Formula; Symmetry; System; Functional; Remark; Magnetic moment per atom [μB/atom]
Ir₂MnTa; P4/mmm; ferromagnetic alignment; PBEsol; doubtful; 0.43
MnAg₂MgO₄; P2/m; under biaxial strain of -2.25% in the (001) plane; HSE06; -; 0.38
Cu₂PtMn; P4/mmm; under 2.5 GPa; r2SCAN; -; 1.17
C₆H₁₈Cr₂N₁₂; R3̄; under 2 GPa; r2SCAN+rVV10; -; 0.16
H₈Co₃P₂O₁₂; P2₁/c; -; r2SCAN+rVV10; -; 0.36
GaMnPd₂; Fm3̄m; at the lattice parameters of Co₂MnGa; r2SCAN; -; 0.99
VKO₂; C2/m; at the lattice parameters of KCrO₂; PBEsol; -; 0.00
VTiF₆; I4/mmm; -; PBEsol+U; -; 0.00